Crystal & Symmetry & System & Functional & Remark & Bulk modulus B_0 [GPa] & experiment \\
\hline
orthorhombic ordered Cs0.75Rb0.25Cl & Cmmm, #65 & - & DFT-PBEsol & - & 15 & - \\
Hf2WAu & P4/mmm & - & DFT-HSE06 & - & 159 & - \\
trigonal SrAg2S2 & P-3m1, #164 & - & DFT-PBEsol & - & 66 & - \\
cubic SrLaAuGa & F-43m, #216 & - & DFT-PBEsol & - & 54 & - \\
Y2GeSi2 & Immm & - & DFT-PBEsol & - & 86 & - \\
MgAg2SiSe4 & I-42m & - & PBEsol+D3(BJ)-ATM & - & 62 & - \\
orthorhombic LaMgZn2 & Amm2, #38 & - & MACE-MPA-0 (machine-learned potential) & doubtful: it relaxed to a cell whose proportions differ from the given one's by over 8% & 41 & - \\
tetragonal Pt2CdCu & P4/mmm, #123 & - & MACE-MPA-0 (machine-learned potential) & - & 162 & - \\
hexagonal SrCd2Ag3 & P6/mmm, #191 & - & DFT-PBEsol & - & 68 & - \\
orthorhombic Ca2CdO3 & Immm, #71 & - & DFT-PBEsol & - & 123 & - \\
cubic aluminum arsenide & - & under 6 GPa & DFT (LDA) & - & 100 & AlAs (zincblende, F-43m) at ambient pressure: bulk modulus = 74.4 GPa \\
NiIn4Cu2 & I4/mmm & - & DFT-PBEsol & - & 93 & - \\
MgVN2 & R-3m & - & DFT-PBEsol & - & 235 & - \\
tetragonal Ag2CuAsS4 & I-42m, #121 & - & MACE-MPA-0 (machine-learned potential) & - & 52 & - \\
Y2VAsO8 & I-4m2 & - & DFT-r2SCAN & - & 141 & - \\
orthorhombic HfZr2CN2 & Immm, #71 & - & PET-OMat-S (machine-learned potential) & - & 234 & - \\